{"formula": "the gas-phase dissociative electron attachment e⁻ + ZnF2 → ZnF⁻ + F", "xc": "PBE0-D3(BJ)//ωB97X-D3(BJ)", "remark": "not checked against measurements", "thermochemical threshold energy at 0 K [eV]": 3.08}
{"formula": "the gas-phase ion-pair formation e⁻ + TiF(OH) → Ti(OH)⁺ + F⁻ + e⁻", "xc": "B2GP-PLYP-D3(BJ)//ωB97X-D3(BJ)", "remark": "not checked against measurements", "thermochemical threshold energy at 0 K [eV]": 9.73}
{"formula": "gas-phase ion-pair formation e⁻ + AlCl2(OPh) → AlCl(OPh)⁺ + Cl⁻ + e⁻", "xc": "r²SCAN-D4//ωB97X-D3(BJ)", "remark": "not checked against measurements", "thermochemical threshold energy at 0 K [eV]": 8.91}
{"formula": "the gas-phase dissociative electron attachment e⁻ + Al(OiPr) → Al + OiPr⁻", "xc": "r²SCAN-D4//ωB97X-D3(BJ)", "remark": "not checked against measurements", "thermochemical threshold energy at 0 K [eV]": 3.21}
{"formula": "the gas-phase ion-pair formation e⁻ + AsCl2(OtBu) → AsCl2⁻ + OtBu⁺ (rearranged) + e⁻", "xc": "PBE0-D3(BJ)//ωB97X-D3(BJ)", "remark": "not checked against measurements; a ground state's spin is unsure", "thermochemical threshold energy at 0 K [eV]": 7.23}
{"formula": "dissociative ionization of gaseous MgCl by electron impact to give Mg + Cl⁺ + 2 e⁻", "xc": "B2GP-PLYP-D3(BJ)//ωB97X-D3(BJ)", "remark": "not checked against measurements", "thermochemical threshold energy at 0 K [eV]": 16.13}
{"formula": "gas-phase dissociative ionization e⁻ + VCp → V + Cp⁺ + 2 e⁻", "xc": "B2GP-PLYP-D3(BJ)//ωB97X-D3(BJ)", "remark": "not checked against measurements; a ground state's spin is unsure", "thermochemical threshold energy at 0 K [eV]": 11.68}
{"formula": "gas-phase dissociative electron attachment e⁻ + Al(SiMe3)Cl2 → AlCl2⁻ + SiMe3", "xc": "PBE0-D3(BJ)//ωB97X-D3(BJ)", "remark": "not checked against measurements", "thermochemical threshold energy at 0 K [eV]": 0.76}
{"formula": "the gas-phase ion-pair formation e⁻ + ScCl2 → ScCl⁺ + Cl⁻ + e⁻", "xc": "ωB97M-V//ωB97X-D3(BJ)", "remark": "not checked against measurements", "thermochemical threshold energy at 0 K [eV]": 7.85}
{"formula": "gas-phase dissociative ionization e⁻ + SbEtCl2 → SbEtCl⁺ + Cl + 2 e⁻", "xc": "ωB97M-V//ωB97X-D3(BJ)", "remark": "not checked against measurements", "thermochemical threshold energy at 0 K [eV]": 11.27}
{"formula": "the gas-phase dissociative electron attachment e⁻ + NH2F → NHF + H⁻", "xc": "PBE0-D3(BJ)//ωB97X-D3(BJ)", "remark": "not checked against measurements", "thermochemical threshold energy at 0 K [eV]": 3.07}
{"formula": "gas-phase dissociative electron attachment e⁻ + TiCpMe → TiCp⁻ + CH3", "xc": "CCSD(T)//ωB97X-D3(BJ)", "remark": "not checked against measurements; a ground state's spin is unsure", "thermochemical threshold energy at 0 K [eV]": 2.46}
{"formula": "the gas-phase ion-pair formation e⁻ + GeOCl2 → GeOCl⁺ + Cl⁻ + e⁻", "xc": "r²SCAN-D4//ωB97X-D3(BJ)", "remark": "not checked against measurements", "thermochemical threshold energy at 0 K [eV]": 9.28}
{"formula": "the gas-phase dissociative electron attachment e⁻ + TaCl4(OtBu) → TaCl3(OtBu)⁻ + Cl", "xc": "PBE0-D3(BJ)//ωB97X-D3(BJ)", "remark": "not checked against measurements", "thermochemical threshold energy at 0 K [eV]": 2.59}
{"formula": "the gas-phase dissociative electron attachment e⁻ + Ru(allyl)I(CO)3 → Ru(allyl)(CO)3⁻ + I", "xc": "r²SCAN-D4//ωB97X-D3(BJ)", "remark": "not checked against measurements", "thermochemical threshold energy at 0 K [eV]": 0.22}
{"formula": "reaction NbCl5(g) + e⁻ → NbCl4⁺(g) + Cl⁻(g) + e⁻", "xc": "r²SCAN-D4//ωB97X-D3(BJ)", "remark": "not checked against measurements", "thermochemical threshold energy at 0 K [eV]": 7.13}
{"formula": "the gas-phase dissociative ionization e⁻ + HF → F + H⁺ + 2 e⁻", "xc": "PBE0-D3(BJ)//ωB97X-D3(BJ)", "remark": "not checked against measurements", "thermochemical threshold energy at 0 K [eV]": 19.26}
{"formula": "the gas-phase dissociative electron attachment e⁻ + EtSH → CH2CH2SH + H⁻", "case": "parent molecule: ethanethiol", "xc": "B2GP-PLYP-D3(BJ)//ωB97X-D3(BJ)", "remark": "not checked against measurements", "thermochemical threshold energy at 0 K [eV]": 3.67}
{"formula": "the gas-phase dissociative ionization e⁻ + ZrMeF2 → ZrF2 + CH3⁺ + 2 e⁻", "xc": "CCSD(T)//ωB97X-D3(BJ)", "remark": "not checked against measurements; a ground state's spin is unsure", "thermochemical threshold energy at 0 K [eV]": 13.03}
{"formula": "electron-attachment-induced cleavage of vapor-phase TiBr3 into neutral TiBr2 and the atomic bromine anion", "xc": "B2GP-PLYP-D3(BJ)//ωB97X-D3(BJ)", "remark": "not checked against measurements", "thermochemical threshold energy at 0 K [eV]": 0.58}
{"formula": "gas-phase dissociative ionization e⁻ + GeH2(OMe) → GeH2⁺ (as loosely held pieces) + OCH3 + 2 e⁻", "xc": "B2GP-PLYP-D3(BJ)//ωB97X-D3(BJ)", "remark": "not checked against measurements", "thermochemical threshold energy at 0 K [eV]": 11.45}
{"formula": "the gas-phase dissociative electron attachment e⁻ + CHF2CF2 → CHF2⁻ + CF2", "case": "parent molecule: 1,1,2,2-tetrafluoroethyl radical", "xc": "r²SCAN-D4//ωB97X-D3(BJ)", "remark": "not checked against measurements", "thermochemical threshold energy at 0 K [eV]": 2.00}
{"formula": "dissociative ionization of gas-phase FeOCl by electron impact to give FeCl⁺ + O + 2e⁻", "xc": "r²SCAN-D4//ωB97X-D3(BJ)", "remark": "not checked against measurements; a ground state's spin is unsure", "thermochemical threshold energy at 0 K [eV]": 13.06}
{"formula": "gas-phase dissociative ionization e⁻ + Mg(OH)(OEt) → Mg(OEt)⁺ + OH + 2 e⁻", "xc": "PBE0-D3(BJ)//ωB97X-D3(BJ)", "remark": "not checked against measurements", "thermochemical threshold energy at 0 K [eV]": 11.74}
{"formula": "electron-induced loss of a singly charged bromine cation from gas-phase VOBr2 leaving neutral VOBr and 2 free electrons", "xc": "B2GP-PLYP-D3(BJ)//ωB97X-D3(BJ)", "remark": "not checked against measurements", "thermochemical threshold energy at 0 K [eV]": 15.33}
{"formula": "the gas-phase dissociative ionization e⁻ + NbOF → NbF⁺ + O + 2 e⁻", "xc": "ωB97M-V//ωB97X-D3(BJ)", "remark": "not checked against measurements; unsure, as CCSD(T) disagrees", "thermochemical threshold energy at 0 K [eV]": 14.56}
{"formula": "electron-attachment-induced cleavage of vapor-phase RuF(CO)4 into neutral Ru(CO)4 and the atomic fluorine anion", "xc": "ωB97M-V//ωB97X-D3(BJ)", "remark": "not checked against measurements", "thermochemical threshold energy at 0 K [eV]": 0.25}
{"formula": "electron-attachment-induced cleavage of vapor-phase VBr4 into neutral VBr3 and the atomic bromine anion", "xc": "ωB97M-V//ωB97X-D3(BJ)", "remark": "not checked against measurements; unsure, as CCSD(T) disagrees", "thermochemical threshold energy at 0 K [eV]": -1.12}
{"formula": "the gas-phase ion-pair formation e⁻ + Zr(tBu)Cl3 → ZrCl3⁻ + tBu⁺ + e⁻", "xc": "r²SCAN-D4//ωB97X-D3(BJ)", "remark": "not checked against measurements; a ground state's spin is unsure", "thermochemical threshold energy at 0 K [eV]": 7.92}
{"formula": "the gas-phase dissociative ionization e⁻ + RhCl2Br → RhClBr + Cl⁺ + 2 e⁻", "xc": "PBE0-D3(BJ)//ωB97X-D3(BJ)", "remark": "not checked against measurements; a ground state's spin is unsure", "thermochemical threshold energy at 0 K [eV]": 15.06}
{"formula": "gas-phase dissociative electron attachment e⁻ + Ti(CH2SiMe3)Cl3 → TiCl3 + CH2SiMe3⁻", "xc": "PBE0-D3(BJ)//ωB97X-D3(BJ)", "remark": "not checked against measurements", "thermochemical threshold energy at 0 K [eV]": 1.63}
{"formula": "O⁻ formation via the gas-phase ion-pair process SeO + e → O⁻ + Se⁺ + e", "xc": "B2GP-PLYP-D3(BJ)//ωB97X-D3(BJ)", "remark": "not checked against measurements", "thermochemical threshold energy at 0 K [eV]": 12.60}